First-principles data

Task: estimate the r2SCAN result for a Ga atom (bonded to 4 O; 3.95 Å from the defect) at an O vacancy (charge +2; the missing O was bonded to 2 In, 1 Ga and 1 Zn; nearest metals Ga at 2.1 Å, In at 2.2 Å, In at 2.7 Å, Zn at 2.9 Å and Ga at 3.1 Å) in low-density amorphous InGaZnO4 (4.75 g/cm³) (remark: not checked against measurements; a learned potential made the glass; includes a lasting rearrangement of the glass; without the cell's charged background, about 0.2 eV higher per unit of positive charge; with the core hole its sign may differ).
Answer: Ga 1s binding energy shift without final-state effects, relative to the Ga average in the defect-free film 0.36 eV and initial-state Ga 1s core-level binding energy shift relative to the same atom in the defect-free structure 0.12 eV

Task: estimate the r2SCAN result for a Ga atom (bonded to 5 O; 2.04 Å from the defect) at an O vacancy (charge +2; the missing O was bonded to 3 In and 1 Ga; nearest metals Ga at 2.0 Å, In at 2.3 Å, In at 2.5 Å, In at 2.7 Å and In at 3.3 Å) in amorphous In-Ga oxide (In:Ga = 1:1) (remark: not checked against measurements; a learned potential made the glass; without the cell's charged background, about 0.2 eV higher per unit of positive charge; with the core hole its sign may differ).
Answer: Ga 1s binding energy shift without final-state effects, relative to the Ga average in the defect-free film -0.07 eV and initial-state Ga 1s core-level binding energy shift relative to the same atom in the defect-free structure 0.13 eV

Q: What does r2SCAN give for a Ga atom (bonded to 4 O and 1 H; to 5 O without the defect; 2.02 Å from the defect) at an O vacancy holding one H (charge -1; as H on metal; the missing O was bonded to 1 In, 1 Ga and 2 Zn; nearest metals In at 1.7 Å, In at 2.1 Å, Zn at 2.2 Å, Ga at 2.7 Å and Zn at 3.2 Å) in a-InGaZnO (In:Ga:Zn = 1:1:2) (remark: not checked against measurements; a learned potential made the glass; metals trap two of the electrons, and in HSE06 such forms are almost never as stable as charge +1; includes a lasting rearrangement of the glass; without the cell's charged background, about 0.2 eV higher per unit of positive charge; with the core hole its sign may differ)?
A: The Ga 1s binding energy shift without final-state effects, relative to the Ga average in the defect-free film is -0.04 eV and the initial-state Ga 1s core-level binding energy shift relative to the same atom in the defect-free structure is 0.33 eV.

Task: estimate the r2SCAN result for a Ga atom (bonded to 5 O; 3.75 Å from the defect) at an O vacancy (charge +2; the missing O was bonded to 3 In and 1 Ga; nearest metals Ga at 2.1 Å, In at 2.5 Å, In at 2.5 Å, In at 2.6 Å and Zn at 2.8 Å) in amorphous In-Ga-Zn oxide (In:Ga:Zn = 4:1:1) (remark: not checked against measurements; a learned potential made the glass; without the cell's charged background, about 0.2 eV higher per unit of positive charge; with the core hole its sign may differ).
Answer: Ga 1s binding energy shift without final-state effects, relative to the Ga average in the defect-free film 0.36 eV and initial-state Ga 1s core-level binding energy shift relative to the same atom in the defect-free structure 0.11 eV

Task: estimate the r2SCAN result for a Ga atom (bonded to 5 O; to 4 O without the defect; 3.95 Å from the defect) at interstitial H (charge -1; as a hydroxyl; nearest metals Ga at 2.3 Å, In at 2.4 Å, Ga at 2.6 Å, Zn at 2.6 Å and In at 2.6 Å) in a-InGaZnO (In:Ga:Zn = 1:2:1) (remark: not checked against measurements; a learned potential made the glass; metals trap two of the electrons, and in HSE06 such forms are almost never as stable as charge +1; includes a lasting rearrangement of the glass; without the cell's charged background, about 0.2 eV higher per unit of positive charge; with the core hole its sign may differ).
Answer: Ga 1s binding energy shift without final-state effects, relative to the Ga average in the defect-free film -0.36 eV and initial-state Ga 1s core-level binding energy shift relative to the same atom in the defect-free structure -0.67 eV

Task: estimate the r2SCAN result for a Ga atom (with a share of the trapped electrons; neighbours O at 1.85, 1.85 and 1.86 Å; nearest metal In at 2.67 Å; 1.6 Å from the defect) at an O vacancy (charge 0; the missing O was bonded to 2 In, 1 Ga and 1 Zn; nearest metals In at 1.4 Å, Ga at 1.6 Å, In at 2.5 Å, Zn at 2.6 Å and Ga at 3.7 Å) in a-InGaZnO (In:Ga:Zn = 1:3:2) (remark: not checked against measurements; a learned potential made the glass; with the core hole its sign may differ).
Answer: Ga 1s binding energy shift without final-state effects, relative to the Ga average in the defect-free film 0.00 eV and initial-state Ga 1s core-level binding energy shift relative to the same atom in the defect-free structure 0.40 eV

Task: estimate the r2SCAN result for a Ga atom (bonded to 4 O; 3.78 Å from the defect) at interstitial H (charge +1; as a hydroxyl; nearest metals Zn at 2.3 Å, In at 2.6 Å, In at 2.7 Å, In at 2.7 Å and Zn at 3.0 Å) in a-InGaZnO (In:Ga:Zn = 5:1:3) (remark: not checked against measurements; a learned potential made the glass; without the cell's charged background, about 0.2 eV higher per unit of positive charge; with the core hole its sign may differ).
Answer: Ga 1s binding energy shift without final-state effects, relative to the Ga average in the defect-free film 0.34 eV and initial-state Ga 1s core-level binding energy shift relative to the same atom in the defect-free structure 0.03 eV

Task: estimate the r2SCAN result for a Ga atom (bonded to 5 O; to 4 O without the defect; 2.56 Å from the defect) at interstitial H (charge -1; as a hydroxyl; nearest metals Ga at 2.6 Å, Ga at 2.6 Å, Ga at 2.8 Å, Ga at 2.9 Å and Ga at 3.1 Å) in Ga2O3 in the amorphous phase (remark: not checked against measurements; a learned potential made the glass; metals trap two of the electrons, and in HSE06 such forms are almost never as stable as charge +1; includes a lasting rearrangement of the glass; without the cell's charged background, about 0.2 eV higher per unit of positive charge; with the core hole its sign may differ).
Answer: Ga 1s binding energy shift without final-state effects, relative to the Ga average in the defect-free film -0.14 eV and initial-state Ga 1s core-level binding energy shift relative to the same atom in the defect-free structure -0.07 eV

Q: What does r2SCAN give for a Ga atom (bonded to 4 O; 2.23 Å from the defect) at an O vacancy (charge +2; the missing O was bonded to 1 In and 2 Ga; nearest metals Ga at 2.1 Å, In at 2.1 Å, Ga at 2.2 Å, Ga at 2.6 Å and Ga at 3.4 Å) in amorphous In-Ga-O with In:Ga = 1:2 (remark: not checked against measurements; a learned potential made the glass; includes a lasting rearrangement of the glass; without the cell's charged background, about 0.2 eV higher per unit of positive charge; with the core hole its sign may differ)?
A: The Ga 1s binding energy shift without final-state effects, relative to the Ga average in the defect-free film is 0.28 eV and the initial-state Ga 1s core-level binding energy shift relative to the same atom in the defect-free structure is 0.04 eV.

Q: What does r2SCAN give for a Ga atom (bonded to 6 O; 3.79 Å from the defect) at interstitial H (charge +1; as a hydroxyl; nearest metals Zn at 2.2 Å, Ga at 2.4 Å, Zn at 2.4 Å, In at 2.6 Å and In at 2.8 Å) in a-InGaZnO (In:Ga:Zn = 2:1:1) (remark: not checked against measurements; a learned potential made the glass; without the cell's charged background, about 0.2 eV higher per unit of positive charge; with the core hole its sign may differ)?
A: The Ga 1s binding energy shift without final-state effects, relative to the Ga average in the defect-free film is 0.04 eV and the initial-state Ga 1s core-level binding energy shift relative to the same atom in the defect-free structure is 0.05 eV.

Q: What does r2SCAN give for a Ga atom (bonded to 4 O; 3.31 Å from the defect) at interstitial H (charge -1; as H on metal; nearest metals Ga at 1.5 Å, Zn at 1.7 Å, Ga at 2.9 Å, Ga at 3.3 Å and Ga at 3.4 Å) in a-InGaZnO (In:Ga:Zn = 1:4:1) (remark: not checked against measurements; a learned potential made the glass; usually not the lowest form at this charge; without the cell's charged background, about 0.2 eV higher per unit of positive charge; with the core hole its sign may differ)?
A: The Ga 1s binding energy shift without final-state effects, relative to the Ga average in the defect-free film is -0.34 eV and the initial-state Ga 1s core-level binding energy shift relative to the same atom in the defect-free structure is -0.07 eV.

Q: What does r2SCAN give for a Ga atom (bonded to 4 O; 2.20 Å from the defect) at an O vacancy holding two H (charge +2; as one H on metal and a hydroxyl; the missing O was bonded to 1 In and 2 Ga; nearest metals Ga at 1.7 Å, Ga at 2.2 Å, In at 2.4 Å, In at 3.2 Å and Ga at 3.4 Å) in amorphous In-Ga-O with In:Ga = 3:1 (remark: not checked against measurements; a learned potential made the glass; includes a lasting rearrangement of the glass; without the cell's charged background, about 0.2 eV higher per unit of positive charge; with the core hole its sign may differ)?
A: The Ga 1s binding energy shift without final-state effects, relative to the Ga average in the defect-free film is 0.54 eV and the initial-state Ga 1s core-level binding energy shift relative to the same atom in the defect-free structure is 0.22 eV.

Q: What does r2SCAN give for a Ga atom (bonded to 5 O; 2.52 Å from the defect) at interstitial H (charge +1; as a hydroxyl; nearest metals Ga at 2.5 Å, Ga at 2.5 Å, Zn at 2.5 Å, Zn at 2.5 Å and Ga at 2.6 Å) in amorphous Ga-Zn-O with Ga:Zn = 5:1 (remark: not checked against measurements; a learned potential made the glass; includes a lasting rearrangement of the glass; without the cell's charged background, about 0.2 eV higher per unit of positive charge; with the core hole its sign may differ)?
A: The Ga 1s binding energy shift without final-state effects, relative to the Ga average in the defect-free film is 0.47 eV and the initial-state Ga 1s core-level binding energy shift relative to the same atom in the defect-free structure is -0.08 eV.

Q: What does r2SCAN give for a Ga atom (neighbours O at 1.89, 1.90, 1.91 and 1.96 Å; H at 1.68 Å; nearest metal Zn at 3.04 Å; 1.68 Å from the defect) at interstitial H (charge -1; as H on metal; nearest metals Ga at 1.7 Å, In at 1.9 Å, Zn at 2.2 Å, Ga at 3.0 Å and In at 3.4 Å) in amorphous In-Ga-Zn oxide (In:Ga:Zn = 3:1:2) (remark: not checked against measurements; a learned potential made the glass; the structure isn't a minimum in HSE06; usually not the lowest form at this charge; without the cell's charged background, about 0.2 eV higher per unit of positive charge; with the core hole its sign may differ)?
A: The Ga 1s binding energy shift without final-state effects, relative to the Ga average in the defect-free film is 0.22 eV and the initial-state Ga 1s core-level binding energy shift relative to the same atom in the defect-free structure is -0.12 eV.

Q: What does r2SCAN give for a Ga atom (bonded to 4 O; 3.07 Å from the defect) at interstitial H (charge -1; as a hydroxyl; nearest metals Ga at 2.6 Å, Ga at 2.6 Å, In at 2.8 Å, Ga at 3.1 Å and Ga at 3.1 Å) in amorphous In-Ga oxide (In:Ga = 1:5) (remark: not checked against measurements; a learned potential made the glass; metals trap two of the electrons, and in HSE06 such forms are almost never as stable as charge +1; without the cell's charged background, about 0.2 eV higher per unit of positive charge; with the core hole its sign may differ)?
A: The Ga 1s binding energy shift without final-state effects, relative to the Ga average in the defect-free film is 0.15 eV and the initial-state Ga 1s core-level binding energy shift relative to the same atom in the defect-free structure is 0.14 eV.

Task: estimate the r2SCAN result for a Ga atom (bonded to 4 O; 3.14 Å from the defect) at an O vacancy (charge +2; the missing O was bonded to 2 Ga and 1 Zn; nearest metals Zn at 2.7 Å, Ga at 2.7 Å, Ga at 3.1 Å, Zn at 3.7 Å and Ga at 3.8 Å) in amorphous Ga-Zn oxide (Ga:Zn = 1:1) (remark: not checked against measurements; a learned potential made the glass; without the cell's charged background, about 0.2 eV higher per unit of positive charge; with the core hole its sign may differ).
Answer: Ga 1s binding energy shift without final-state effects, relative to the Ga average in the defect-free film 0.30 eV and initial-state Ga 1s core-level binding energy shift relative to the same atom in the defect-free structure 0.11 eV

Q: What does r2SCAN give for a Ga atom (bonded to 4 O; to 5 O without the defect; 2.11 Å from the defect) at an O vacancy holding two H (charge +2; as one H on metal and a hydroxyl; the missing O was bonded to 3 In and 1 Ga; nearest metals In at 2.1 Å, Ga at 2.1 Å, In at 2.4 Å, In at 2.6 Å and In at 3.3 Å) in amorphous In-Ga-O with In:Ga = 2:1 (remark: not checked against measurements; a learned potential made the glass; without the cell's charged background, about 0.2 eV higher per unit of positive charge; with the core hole its sign may differ)?
A: The Ga 1s binding energy shift without final-state effects, relative to the Ga average in the defect-free film is 0.38 eV and the initial-state Ga 1s core-level binding energy shift relative to the same atom in the defect-free structure is 0.45 eV.